Computed values

rSCAN predicts that intermetallic Mg₆La₄CuAg in Fmm2 (remark: doubtful: it includes the strain energy of another functional's geometry) has an energy of mixing ΔE_mix (reference states: Mg₃La₂Ag and Mg₃La₂Cu, both in space group Pmm2) of 1.985 meV/atom.
PET-OMAD-S (machine-learned potential) predicts that intermetallic RuCu in P4/mmm has an average volume per atom of 12.6 Å³ per atom.
DFT-r2SCAN predicts that MgRhCuIn in Pmmm has a mass density of 8.103 g/cc, a nearest-neighbor distance averaged over all atoms of 2.722 Å, an a of 3.302 Å, a b-axis length of 4.329 Å, a unit cell dimension c of 4.381 Å and a ⟨d⟩ from the In site to its 12 NNs of 2.848 Å.
DFT-PBEsol predicts that Ag₂AcBSe₂S₂ in C2 has a bulk elastic modulus of 70 GPa.